formula, symmetry, system, theory, remark, result
CoTe2, C2/m, "(100) surface, 9.6 Å film", DFT-PBEsol, -, DOS within ~0.2 eV of EF 0.613 states/eV per atom
AsOsZr, No. 189, -, rev-vdW-DF2, -, DOS within ~0.2 eV of EF 0.623 states/eV per atom
NiAgCu2, I4/mmm, "(100) surface, 5.6 Å film", DFT-r2SCAN, doubtful, DOS within ~0.2 eV of EF 0.519 states/eV per atom
Ga2LaY, No. 123, "(110)-oriented surface, 10.2 Å thick film", optPBE-vdW, -, DOS within ~0.2 eV of EF 0.783 states/eV per atom
CaIrCoSi2, I-4m2, -, HSEsol, -, DOS within ~0.2 eV of EF 0.235 states/eV per atom
Mg3Sr4Zn2, -, "(110) surface slab, ca. 8 Å thick, in the ordered crystal's own setting, outermost Zn sites occupied by In", DFT-r2SCAN, -, DOS within ~0.2 eV of EF 0.853 states/eV per atom
Ba3Ge4, No. 71, -, DFT-HSE06, -, DOS within ~0.2 eV of EF 0.411 states/eV per atom
Ga6Ir4Y, No. 121, "(001)-oriented surface, 4.6 Å thick film", DFT-r2SCAN, -, DOS within ~0.2 eV of EF 0.631 states/eV per atom
Nb2PtS4Se2, No. 12, -, r2SCAN+D3(BJ), -, DOS within ~0.2 eV of EF 0.169 states/eV per atom
Ba6F2NO3, No. 12, "(010)-oriented surface, 5.9 Å thick film", vdW-DF-C09, -, DOS within ~0.2 eV of EF 0.136 states/eV per atom
CuPd2, No. 139, "(101)-oriented surface, 13.2 Å thick film", DFT-PBEsol, -, DOS within ~0.2 eV of EF 1.298 states/eV per atom
Ta2NbW2Mo4, C2/m, "(100) surface, 6.4 Å film", DFT-r2SCAN, -, DOS within ~0.2 eV of EF 0.889 states/eV per atom
GeNbRu, No. 187, "(11-20)-oriented surface, 10.6 Å thick film", DFT-r2SCAN, -, DOS within ~0.2 eV of EF 0.736 states/eV per atom
AsYZr, -, "(100) surface slab, ~8 Å thick, indexed on the ordered crystal's axes", PBEsol+U, -, DOS within ~0.2 eV of EF 1.212 states/eV per atom
CaGaPt2Si, No. 129, "(100)-oriented surface, 8.3 Å thick film", DFT-PBEsol, -, DOS within ~0.2 eV of EF 0.508 states/eV per atom
AuMg4Zn3, No. 166, "(10-10)-oriented surface, 5.3 Å thick film", DFT-PBEsol, -, DOS within ~0.2 eV of EF 0.427 states/eV per atom
ordered Ge0.5Si2.5C, No. 156, "(11-20)-oriented surface, 6.7 Å thick film", DFT-PBEsol, -, DOS within ~0.2 eV of EF 0.112 states/eV per atom
Hf2PdCu2, P4/mbm, "(100) surface, 13.6 Å film", DFT-PBEsol, -, DOS within ~0.2 eV of EF 0.847 states/eV per atom
Sr2Ag, C2/m, "(001) surface, 7.5 Å film", DFT-PBEsol, -, DOS within ~0.2 eV of EF 0.960 states/eV per atom
Au3Ag5, I-4m2, -, DFT-r2SCAN, -, DOS within ~0.2 eV of EF 0.229 states/eV per atom
double perovskite IrLa2MgO6, -, "(010)-oriented surface, 8.4 Å thick film", DFT-PBEsol, -, DOS within ~0.2 eV of EF 0.367 states/eV per atom; DOS spin polarization near EF -69.48 %; maximum spin magnetic moment on a single atom 0.465 μ_B
IrRhSnZn, No. 216, "(110)-oriented surface, 11.0 Å thick film", HSEsol, -, DOS within ~0.2 eV of EF 0.335 states/eV per atom
Ni3Pt4Ta2, No. 12, "(001)-oriented surface, 15.1 Å thick film", SG4, -, DOS within ~0.2 eV of EF 0.880 states/eV per atom
ZrB12 (zirconium dodecaboride), No. 225, "(001)-oriented surface, 3.7 Å thick film", MVS, -, DOS within ~0.2 eV of EF 0.428 states/eV per atom
Ag2Pt3, No. 139, "(001)-oriented surface, 10.1 Å thick film", r2SCAN+SOC, -, DOS within ~0.2 eV of EF 0.952 states/eV per atom
CN3Nb3Ti, No. 160, "(11-20)-oriented surface, 4.6 Å thick film", DFT-PBEsol, -, DOS within ~0.2 eV of EF 0.599 states/eV per atom
Al12Co, No. 204, "(001)-oriented surface, 11.1 Å thick film", optPBE-vdW, "doubtful: the k-mesh, or the interpolation on it, may be too coarse", DOS within ~0.2 eV of EF 0.398 states/eV per atom
In2Pd, -, "(111) surface slab, approximately 7 Å thick, with Zn on the outermost In sites", DFT-r2SCAN, doubtful, DOS within ~0.2 eV of EF 0.350 states/eV per atom
CuNiP2Sr2, No. 187, -, AM05, -, DOS within ~0.2 eV of EF 0.430 states/eV per atom
Sr3IrN3, P63/m, "(0001) surface, 13.1 Å film", DFT-HSE06, -, DOS within ~0.2 eV of EF 0.637 states/eV per atom
ordered Zr0.75Ti0.25N, No. 139, "(100)-oriented surface, 9.0 Å thick film", DFT-r2SCAN, doubtful, DOS within ~0.2 eV of EF 0.429 states/eV per atom
AlTi5Zn4, No. 123, "(110)-oriented surface, 4.0 Å thick film", DFT-PBEsol, -, DOS within ~0.2 eV of EF 0.843 states/eV per atom; DOS spin polarization near EF 15.18 %; maximum spin magnetic moment on a single atom 0.847 μ_B